DFT results

Formula, Symmetry, Case, Method, Result
HfO2, Pca21, interstitial Au, r2SCAN meta-GGA, distance between Au and its nearest neighbor O in the +4 charge state 1.97 Å; distance between Au and its nearest neighbor O in the +3 charge state 1.95 Å; distance between Au and its nearest neighbor O in the +1 charge state 2.10 Å; distance between Au and its nearest neighbor O in the -1 charge state 2.43 Å
ZrSiO₄, I4₁/amd, substitutional gold on the silicon site (Au_Si), HSE06 hybrid DFT, distance between Au and its nearest neighbor O in the -2 charge state 1.92 Å; displacement of Au from the lattice site in charge state -2 0.69 Å; distance between Au and its nearest neighbor O in the -3 charge state 1.93 Å; displacement of Au from the lattice site in charge state -3 0.89 Å
wurtzite ZnO, -, interstitial gold atom (Auᵢ), HSE06 hybrid DFT, distance between Au and its nearest neighbor O in the +1 charge state 1.96 Å